DFT results

- pair of bare W(110) and, as its reference, amorphous HfO2 with 6.7 OH/nm², initial uptake of tetrakis(dimethylamido)hafnium after the inhibitor C6H6 (100 Pa; a layer with a one-molecule gap in each cell wherever it stays), precursor at 10 Pa: transition-state theory on optB88-vdW//r2SCAN+rVV10 (no better than guessing on published processes) (remark: r2SCAN+rVV10 missed its lab check on sticking probabilities; first steps on ideal surfaces, not a film's selectivity; one patch of a glass that a learned potential made; this approach missed its lab check on selectivity; uptake on W(110) is rough) log10[uptake rate on W(110) / uptake rate on HfO2] at 150 °C -2.4, log10[uptake rate on W(110) / uptake rate on HfO2] at 250 °C -4.0, log10[uptake rate on W(110) / uptake rate on HfO2] at 350 °C -5.0